PBE0-D3(BJ)/SMD//B3LYP-D4 predicts that the cleavage of the Si(OH)<sub>2</sub>-O Si-O bond in ring Si(OH)<sub>2</sub>O(SiH<sub>2</sub>O) (strained-SiO<sub>2</sub> cluster model) by H<sub>3</sub>PO<sub>4</sub> in the presence of H<sub>3</sub>O⁺, in water (3 further explicit waters, etchant at 1 mol/L, its parts already together, associative path) (remark: this method missed its lab check) has a free energy of activation ΔG<sub>act</sub> (25 °C, max. rise from reactants or any prior minimum) of 30.5 kJ mol⁻¹ and a log10 of the reaction rate per bond in 1/s from the Eyring equation at 25 °C with the preassociated etchant complex at 1 M of 7.4.

harmonic transition-state theory on RPBE//rev-vdW-DF2 gives the reaction Ni(CH2CHCH)(Cp)* → Ni(Cp)* + CH2CHCH* on Al-terminated Ni2Al3(10-11) a log10 k<sub>f</sub>(200 °C) in s⁻¹ of 11.2, a log10 k<sub>f</sub>(300 °C) in s⁻¹ of 11.5, a log10 k<sub>f</sub>(400 °C) in s⁻¹ of 11.7 and a log10 of the reverse rate constant in s⁻¹ at 300 °C, per site at unit coverages of 1.8.

r2SCAN predicts that interstitial fluorine (F<sub>i</sub>) in wurtzite GaN (charge +1) (remark: rough, as an atom is too loosely held to be harmonic; its structure depends on the supercell's size) has an on-site force constant of F along the softest direction of 1.0 eV/Å², an intermediate principal on-site spring constant k<sub>mid</sub> of fluorine of 4.3 eV/Å² and an on-site force constant of F along the stiffest direction of 27.6 eV/Å².

r2SCAN with semicore states gives an O atom (bonded to 1 In and 2 Ga at 1.84 to 2.10 Å) in non-crystalline In-Ga oxide of metal composition In:Ga = 1:5 (defect-free, quenched sample 6) (remark: such values missed their lab check; a learned potential made the glass) an oxygen-17 quadrupolar coupling C_Q of 5.15 MHz.

HSE06 predicts that sulfur at the oxygen position next to sulfur at the oxygen position (SO–SO) in α-quartz SiO<sub>2</sub> (in its lowest form at each charge) (remark: not checked against measurements) has a ΔE<sub>f</sub> (q = 0) at a hydrostatic volume change ΔV/V<sub>0</sub> = -1.5% of 118 meV, a ΔE<sub>f</sub> (q = 0) at a hydrostatic volume change ΔV/V<sub>0</sub> = +1.5% of -112 meV, a formation energy at -2% (001) biaxial strain relative to the unstrained crystal, q = 0 of 301 meV, a formation energy at +2% (001) biaxial strain relative to the unstrained crystal, q = 0 of -278 meV, a formation enthalpy change of the defect in charge state 0 with uniaxial loading along [100] to -1% strain, preferred orientation of 41 meV and a formation enthalpy change of the defect in charge state 0 with uniaxial loading along [100] to +1% strain, preferred orientation of -88 meV.

r2SCAN+rVV10 on rescaled r2SCAN geometries gives P bound to the C vacancy in TiC [Fm-3m] (P next to 6 Ti) (remark: not checked against measurements; the lowest interstitial has a host atom off its site, which may take a high barrier to reach; in the undisturbed crystal it would dissolve less, bind to vacancies more strongly and perhaps move faster) a binding energy of interstitial phosphorus to the vacancy excluding ZPE (positive for attraction) of 4.10 eV and a trapping energy of interstitial phosphorus at the vacancy (positive if trapping is favourable, including r2SCAN zero-point energy) of 4.10 eV.

r2SCAN predicts that N on O's site in amorphous Ga-Zn oxide (Ga:Zn = 1:1) (at an O site originally bonded to Ga at 1.86 Å, Ga at 1.87 Å, Zn at 1.93 Å, Fermi level at the conduction band minimum, against ½N2 and ½O2) (remark: a learned potential made the glass; not checked against measurements, and a related check on crystals missed; one site in one model; the holes would rather be in the valence band) has an E<sub>f</sub> (q = +1) of 6.49 eV.

r2SCAN ΔSCF on r2SCAN+rVV10 geometries predicts that a C atom (in CH3; bonded to 3 H, and to C of the surface) of reacted SiMe3(NMe2) (split into C4H12NSi (on C) and CH3 (on C)) on unpassivated diamond (100) 2×1 with symmetric dimers (coverage 0.99 per nm²) (remark: its lab check passed, but had no case like this; other products may be lower) has a C 1s BE (vs. E<sub>vac</sub> of the adsorbate-free surface, one-point calibration to experiment) of 289.84 eV, a C 1s binding energy shift relative to the substrate peak of -1.11 eV, a C 1s CLS in the initial-state approximation, relative to the substrate peak of -1.83 eV and a final-state contribution to the C 1s core-level shift relative to the substrate peak of 0.72 eV.

r2SCAN with HSE06 band edges gives ruthenium at the magnesium position (RuMg) in ordered Mg<sub>0.125</sub>Zn<sub>0.875</sub>Se [F-43m] (an ordered alloy, with the pure elements as reservoirs) (remark: not checked against measurements) a defect formation energy at mid-gap of 4.47 eV and a most stable charge state with the Fermi level at midgap of 0.00 e.

r2SCAN predicts that an O atom (bonded to 2 In and 2 Zn; 3.18 Å from the defect) at two interstitial H from a split H2 (charge 0; as one H on metal and a hydroxyl; the metals nearest to either H are Zn at 1.6 Å, Zn at 2.3 Å, Zn at 2.4 Å, Zn at 2.4 Å and Zn at 2.6 Å) in amorphous In-Zn oxide (In:Zn = 1:3) (remark: not checked against measurements; a learned potential made the glass; with the core hole its sign may differ) has an initial-state chemical shift of the O 1s binding energy from its mean in the defect-free film of 0.42 eV and an initial-state contribution to the O 1s binding energy shift, referenced to the same atom with no defect present of 0.11 eV.

r2SCAN+rVV10 with HSE06 band edges gives interstitial platinum (Pt<sub>i</sub>) in 1T-HfS<sub>2</sub> [P-3m1] (remark: a lower state may be missing; such peaks were too low in GaN) a luminescence band maximum for radiative capture of an electron by the defect with charge +2 of 0.70 eV.

DD-PBE0 on HSE06 geometries gives Lu on Hf's site next to Ti on Hf's site in monoclinic HfO2 [P21/c] (charge +2, spin 3/2, about C1 symmetry, nucleus: Ti with 7 O at 1.83 to 2.21 Å, part of the defect, 2.12 Å from the atom with the most spin) an integrated spin magnetization in the atom's Voronoi volume of -0.056 electrons.

transition-state theory on r2SCAN+rVV10 gives a single O adatom on Zn(0001) (remark: this method missed its lab check on barriers) a Γ<sub>hop</sub> per path in the easiest direction at 25 °C of 6.6 s⁻¹, a Γ<sub>hop</sub> per path in the easiest direction at 100 °C of 1900 s⁻¹, a Γ<sub>hop</sub> per path in the easiest direction at 250 °C of 1.2e+06 s⁻¹ and a Γ<sub>hop</sub> per path in the easiest direction at 400 °C of 4.2e+07 s⁻¹.

rev-vdW-DF2//r2SCAN+rVV10 predicts that the reaction Ga* + 3 F* + 2 Htfac(g) → Ga vacancy + GaF(tfac)2(g) + 2 HF(g) (tfac = trifluoroacetylacetonate) at a top Ga atom (originally bonded to 5 F) on fivefold site of GaF<sub>3</sub>(01-12) (2.01 nm² cell) (remark: r2SCAN+rVV10 missed its lab check on which materials etch) has an overall reaction energy, normalized per atom removed of 2.96 eV.

r2SCAN+rVV10 predicts that the reaction Si-O + H2 → Si-H + H-O of one molecule with one Si-O bond in glassy Zn<sub>2</sub>SiO<sub>4</sub> (at one 1.6 Å bond picked as typical, with the attacked Si bonded to 4 O, and the leaving O to 1 Si and 2 Zn at angles of 96° and 149° to the bond) (remark: a learned potential made the glass) has a calculated E<sub>g</sub>(Γ) before the molecule arrives of 2.75 eV and a calculated supercell band gap at Γ with the unreacted molecule nearby of 2.80 eV.

LAK on r2SCAN geometries gives a Ga atom (bonded to 4 O; 2.67 Å from the defect) at an O vacancy holding two H (charge 0; as two H on metals; the missing O was bonded to 2 Ga and 1 Zn; nearest metals Ga at 1.7 Å, Ga at 1.9 Å, Zn at 2.0 Å, Ga at 3.0 Å and Ga at 3.2 Å) in non-crystalline Ga-Zn oxide of metal composition Ga:Zn = 5:1 (remark: such values missed their lab check; a learned potential made the glass) a ⁷¹Ga quadrupole coupling C_Q (eQV_zz/h) of 17.4 MHz.

DD-r2SCAN gives carbon at the oxygen position next to interstitial hydrogen (C<sub>O</sub>–H<sub>i</sub>) in sapphire (Al<sub>2</sub>O<sub>3</sub>) (net spin 1 μB at charge -2 and 0 μB at charge -3) (remark: one charge is never the lowest (negative U); the pair isn't bound at some charges; the carrier changes its orbital on the way; such barriers missed their lab check, and real ones can be far lower) a classical electron capture barrier at charge -2 from the configuration coordinate diagram of 0.12 eV, a Marcus barrier for electron capture in charge state -2 of 0.13 eV and an E<sub>b</sub> (Marcus), hole capture, q = -3 of 1.65 eV.

PBE0-D4//rev-vdW-DF2 predicts that solid Mg(C2H12B2N)2(thf) (C2H12B2N has SMILES [BH3-][N+]([BH3-])(C)C) (molecular crystal, space group Cc, 2 formula units per primitive cell) (remark: the same calculation in rev-vdW-DF2 missed its lab check on differences between like compounds) has a ΔH<sub>sub</sub>(298 K) of 99.1 kJ mol⁻¹.

PBE0-D3(BJ)/SMD//B3LYP-D4 predicts that the aqueous cleavage of the Ge-O bond of Ge(OGeH3)2(OH)-OGeH3 (a cluster model of GeO2) by HCl (3 further explicit waters, etchant at 1 mol/L, its parts already together, associative path) (remark: this method missed its lab check) has a ΔG<sub>RC</sub> relative to isolated reactants (T = 25 °C) of 2.4 kJ mol⁻¹, a first transition-state free energy with respect to infinitely separated reactants (germanium–chlorine bond formation and hydrogen transfer, 25 °C) of 23.7 kJ mol⁻¹, a ΔG of the first intermediate (adduct) vs. separated reactants at 25 °C of 19.9 kJ mol⁻¹, a ΔG of the second intermediate vs. separated reactants (adduct, 25 °C) of 20.3 kJ mol⁻¹, a free energy of the second transition state (Ge–O bond breaking) relative to the isolated reactants at 25 °C of 30.1 kJ mol⁻¹ and a relative free energy of the product complex (PC) at 25 °C, with the sum of the isolated reactants set to zero of 12.3 kJ mol⁻¹.

binary-encounter-Bethe (BEB) theory on G0W0 levels//ωB97X-D3(BJ) predicts that gaseous Rh(thd)(CO) (name: carbonyl(2,2,6,6-tetramethyl-3,5-heptanedionato)rhodium) (remark: not checked against measurements) has a Maxwellian EII rate coefficient at kT_e = 2 eV of 1.6e-15 m³/s, a Maxwellian EII rate coefficient at kT_e = 3 eV of 1e-14 m³/s, a Maxwellian EII rate coefficient at kT_e = 5 eV of 6.1e-14 m³/s and a Maxwellian EII rate coefficient at kT_e = 10 eV of 3e-13 m³/s.

HSE06 on r2SCAN geometries predicts that a Ga atom (bonded to 5 O; to 4 O without the defect; 2.50 Å from the defect) at an O vacancy (charge +2; the missing O was bonded to 3 In and 1 Ga; nearest metals In at 2.4 Å, In at 2.5 Å, In at 2.5 Å, Ga at 2.5 Å and Ga at 3.2 Å) in amorphous oxide with a metal composition of In:Ga:Zn = 1:4:1 (remark: such values missed their lab check; a learned potential made the glass; includes a lasting rearrangement of the glass) has a ⁷¹Ga quadrupole coupling C_Q (eQV_zz/h) of 26.2 MHz.

r2SCAN+rVV10 gives MeOH adsorbed on Ge(111), with one H on each top Ge atom (coverage 0.80 per nm², intact) an adsorption-induced deformation energy of the surface of 0.01 eV, an adsorbate contribution to the deformation energy of 0.00 eV, an adsorbate-surface interaction energy E<sub>int</sub> at the adsorbed geometry of -0.22 eV, a dispersion component of the adsorption energy from the nonlocal correlation functional of -0.13 eV, an adsorption ΔZPE of 0.02 eV and a top harmonic vibrational wavenumber of the adsorbate of 3772 cm⁻¹.

HSE06 on r2SCAN geometries gives AlAs [F-43m] (in uniaxial strain normal to (111), lateral lattice held) (remark: not checked against measurements) a uniaxial-strain theoretical strength σ<sub>th</sub> (estimated at the strain of the r²SCAN stress peak) of 14.7 GPa.

RPBE//r2SCAN+rVV10 predicts that the etch step (*N)SiF3 + HF(g) → *NH + SiF4(g) (HF breaking the last Si-N back bond, with a neighbouring group of the surface as the proton's relay; once the site has reacted with 2 HF) on a-Si<sub>3</sub>N<sub>4</sub> surface model with 4.3 NH<sub>2</sub> sites and 4.3 NH sites per nm² (at the Si that starts bonded to F at 1.57, F at 1.58, F at 1.59 and N at 1.68 Å, whose 1.68 Å bond breaks, 1.16 nm² cell) (remark: not checked against measurements; one patch of a glass that a learned potential made; one site of one small amorphous model; the reference surface relaxed to a lower form; the surface is metastable, as it has a lower form) has an initial-state adsorption energy E<sub>ad</sub> (negative for binding) of -0.46 eV and a rxn energy (sep. reactants → sep. products, best site found) of -1.40 eV.

HSE06 + one-dimensional multiphonon theory predicts that Zn on Si's site next to interstitial O in diamond cubic Si [Fd-3m] (net spin 1 μB at charge -1 and 0 μB at charge -2) (remark: the pair isn't bound at some charges; one vibration describes it poorly; such values missed their lab check badly, and real capture can be far faster) has an electron capture cross-section σ<sub>n</sub> at room temperature via direct multiphonon emission, defect charge q = -1 before capture of 1.1e-16 cm², an electron capture cross-section σ<sub>n</sub> at 150 K via direct multiphonon emission, defect charge q = -1 before capture of 8.1e-18 cm², an electron capture cross-section σ<sub>n</sub> at 450 K via direct multiphonon emission, defect charge q = -1 before capture of 2.7e-16 cm², an electron capture coefficient C<sub>n</sub> at room temperature by direct multiphonon capture, initial charge state -1 of 2.3e-09 cm³/s and an E<sub>σ</sub> for electron capture near 300 K, initial charge state q = -1 of 0.07 eV.

PBEsol predicts that a single Mo adatom on 1.5% biaxially tensile-strained Pt(111) has a nearest-neighbor Pt distance at the lowest-energy site of 2.32 Å, a z<sub>ad</sub> − z<sub>top</sub>(clean) at the lowest-energy site of 1.46 Å, a Bader charge at the most stable site of 0.98 e, a size of the adatom's Hirshfeld spin moment at its lowest-energy binding site of 0.00 Bohr magnetons and an energy cost of moving from the fcc to the hcp hollow of 0.114 eV.

r2SCAN+rVV10 gives an extra oxygen atom in an interstitial position near the boundary between Al<sub>2</sub>O<sub>3</sub> (amorphous) and MoS<sub>2</sub> (monolayer) (0.2 Å into the monolayer MoS2 from interface 1, bonded to 1 S at charge 0, bonded to 1 Al + 1 S at charge -2) (remark: one site in one model; includes a wider rearrangement of the stack; not converged with the cell's size; the same calculation in HSE06 missed its lab check) a spacing of the (q/q−1) and (q+1/q) charge transition levels, U_eff = ε(q/q−1) − ε(q+1/q), at q = -1 of -0.01 eV.

r2SCAN gives beryllium at the aluminum position (BeAl) in wurtzite AlN [P6<sub>3</sub>mc] (net spin 1 μB at charge 0 and 0 μB at charge -1) (remark: such values missed their lab check) an accepting-mode phonon energy ħΩ for charge state 0, along the 0/-1 configuration coordinate of 44 meV, a Franck–Condon energy E<sub>FC</sub> in final charge state -1, from the ground-state geometry of initial charge state 0 of 1.18 eV, a Huang–Rhys factor in charge state -1, starting from the geometry of charge state 0 of 17, an accepting-mode phonon energy ħΩ for charge state -1, along the 0/-1 configuration coordinate of 65 meV and an emission FWHM at 0 K for electron capture in charge state 0 of 0.56 eV.

LAK ΔSCF on r2SCAN geometries gives an O atom (bonded to 1 Mg at 2.09 Å, 2 Zr at 2.12 to 2.22 Å and 1 Hf at 2.12 Å; bonded to the added Mg; 3.8 Å into the orthorhombic Hf0.5Zr0.5O2 from the electrode's outer plane that the polarization points towards) at Mg on Hf's site (3.0 Å into the orthorhombic Hf0.5Zr0.5O2 from the electrode's outer plane that the polarization points towards) in a stack of TiN(111)/orthorhombic Hf<sub>0.5</sub>Zr<sub>0.5</sub>O<sub>2</sub>/TiN(111) stack with 5.6 additional O atoms per nm² (remark: atoms' shifts narrowly missed their lab check; one small model of the interface; the oxide has a head-to-head domain wall; the oxide's binding energies are probably too high) a Fermi-level-referenced O 1s binding energy (calibrated with one measured line) of 531.68 eV.

RPBE predicts that Ar segregated at the Σ9 (114)[1-10] symmetric tilt grain boundary in bcc Mo (one solute atom per 0.84 nm²) (remark: only its sign in r2SCAN was checked against measurements) has a ΔW<sub>sep</sub> per solute atom (Rice-Wang), as-cleaved solute site, negative for embrittlement of -5.14 eV.

ωB97M-V/SMD//B3LYP-D4 gives the fourth transition state in the aqueous cleavage of the Si-O bond of Si-OH at a corner of the cage Si4O6, whose other corners bear H (a cluster model of SiO2) by acid hydrolysis with H3O⁺ (3 further explicit waters, etchant at 1 mol/L, associative path; at this point: Si-O breaks) a Wiberg bond order (WBO) of the silicon–oxygen bond to the leaving group of 0.15, an IAO partial charge of the central Si of 1.91 e and a leaving O atom charge (IAO) of -0.75 e.

PBEsol on rescaled r2SCAN geometries gives S bound to the N vacancy in TaN [P-6m2] (S next to 6 Ta and 8 N, including the vacancy's formation, S taken from H2S with release of H2, removed N referred to the pure element) (remark: not checked against measurements) a dissolution energy neglecting zero-point vibrations of 2.98 eV and an energy of dissolution (r2SCAN ZPVE included) of 2.94 eV.